[r2SCAN on HSE06 geometries] cubic C in Fd-3m, substitutional osmium (OsC), charge -1, spin 1/2, about C3v symmetry, nucleus: C with 4 C at 1.50 to 1.56 Å and 1 Os at 2.49 Å, 2.49 Å from the atom with the most spin, mean of 3 alike (remark: in a test radical the isotropic part was over 25% off the all-electron value): ¹³C isotropic hyperfine parameter a_iso = -9.67 MHz, dipolar ¹³C hyperfine coupling constant T (A∥ = a_iso + 2T) = -0.81 MHz
[r²SCAN] Ta self-diffusion along the Σ3 (111)[1-10] symmetric tilt grain boundary in bcc Ta (remark: this method missed its lab check): Ta monovacancy formation energy = 0.54 eV
[r2SCAN-D4 on a saddle from the learned potential OrbMol-v2] gas-phase insertion reaction of SiF2 with IrH(CO)4 giving Ir(SiHF2)(CO)4 (remark: not checked against measurements; DFT didn't confirm this saddle): electronic energy of the singlet transition state relative to the separated reactants = 145.9 kJ/mol
[transition-state theory on RPBE//r2SCAN+rVV10] amorphous SiO2 with 4.1 OH per nm², reaction O-H* + O-B(OEt)2* → (O)2B(OEt)* + EtOH (later ligand exchange; following O-H* + B(OEt)3 → O-B(OEt)2* + EtOH; the grafted B is bonded to one O of the surface), 1.45 nm² cell (remark: r2SCAN+rVV10 missed its lab check on barriers; one patch of a glass that a learned potential made): decadic logarithm of the unimolecular rate constant in s⁻¹ for barrier crossing at 100 °C = 0.4, decadic logarithm of the unimolecular rate constant in s⁻¹ for barrier crossing at 200 °C = 2.7, decadic logarithm of the unimolecular rate constant in s⁻¹ for barrier crossing at 300 °C = 4.1, decadic logarithm of the unimolecular rate constant in s⁻¹ for barrier crossing at 400 °C = 5.2
[r2SCAN on r2SCAN+rVV10 geometries] surface-hydroxylated (0001) α-Al2O3 (areal density of bridging OH = 15.3 nm⁻²), O atom (in a molecule with no bond to the surface; bonded to C and Hf; accepting an H bond from O) of intact adsorbed Hf(MeCp)2Me(OMe), surface coverage 0.73 nm⁻²: Bader effective charge of oxygen in the ground state = -1.20 e, q_Bader(O) with the core hole (hole charge included) = -0.70 e, ΔN_Bader of the adsorbate (core-hole state minus ground state, overestimates charge transfer) = 0.07
[LAK on r2SCAN geometries] amorphous indium gallium oxide with an atomic In:Ga ratio of 1:5, In atom (bonded to 7 O; to 6 O without the defect; 2.68 Å from the defect) at interstitial H (charge -1; as a hydroxyl; nearest metals Ga at 2.6 Å, In at 2.7 Å, Ga at 2.8 Å, Ga at 3.1 Å and Ga at 3.2 Å) (remark: such values missed their lab check, which had only other elements; a learned potential made the glass; metals trap two of the electrons, and in HSE06 such forms are almost never as stable as charge +1; includes a lasting rearrangement of the glass; the sign means little, as η is near 1): ¹¹⁵In quadrupolar coupling constant C_Q = 142 MHz
[LAK ΔSCF on r2SCAN geometries] amorphous indium zinc oxide with an atomic In:Zn ratio of 1:5, O atom (of a hydroxyl; neighbours Zn at 2.03 Å (which has 4 O), Zn at 2.13 Å (5 O), In at 2.19 Å (5 O); H at 1.011 Å; 1.01 Å from the defect) at interstitial H (charge -1; as a hydroxyl; nearest metals Zn at 2.5 Å, Zn at 2.6 Å, Zn at 2.6 Å, Zn at 2.7 Å and In at 2.7 Å) (remark: a learned potential made the glass; it may ionize in a larger cell; metals trap two of the electrons, and in HSE06 such forms are almost never as stable as charge +1; includes a lasting rearrangement of the glass; without the cell's charged background, about 0.2 eV higher per unit of positive charge): EB(O 1s) − ⟨EB(O 1s, defect-free film)⟩ = 1.54 eV
[optB88-vdW//rev-vdW-DF2] CH2CHNH2(ads) → CHCHNH2(ads) + H(ads) on NiSi(010) (Ni/Si termination, b < a < c) (remark: the same calculation in rev-vdW-DF2 missed its lab check): activation barrier relative to the adsorbed reactant = 1.60 eV, transition-state energy relative to the gas-phase reactant = -0.74 eV
[r2SCAN+rVV10] hydroxylated bixbyite In2O3(111) with 3.4 bridging OH/nm², reaction O-H* + Ti(NMe2)4 → O-Ti(NMe2)3* + HNMe2 (first ligand exchange), cell cross-section 1.78 nm² parallel to the surface: ZPE contribution to the adsorption energy of the precursor state before reaction = 0.02 eV
[ωB97X-D3(BJ)] reaction CpIn(g) + HBr(g) → InBr(g) + C5H6(g): ΔS_rxn at 298 K and 1 bar = 22.7 J/(mol K), zero-point energy correction to the reaction enthalpy = 11.6 kJ/mol
[r2SCAN+rVV10 on rescaled rev-vdW-DF2 geometries] a layer of atomic N on the Co/Si-terminated CoSi(100) surface, 5.1 N atoms/nm² (remark: the same calculation in rev-vdW-DF2 missed its lab check on pure metals; the slab may have a lower magnetic state; the clean slab may be magnetic; metastable, as a structure with two adatoms bonded lies lower): mean E_ads per N from NH3(g) with release of 3/2 H2(g), negative for exothermic adsorption = 1.00 eV
[HISS] wurtzite ZnO, substitutional antimony impurity at the zinc site (SbZn), total spin moment of 0 μB in the +3 charge state and 1 μB in the +2 charge state, with a metastable structure in the +3 charge state (remark: one charge is never the lowest (negative U); such barriers missed their lab check, and real ones can be far lower): ΔEb for hole capture, q = +2 (classical, from potential energy curves along the configuration coordinate) = 0.13 eV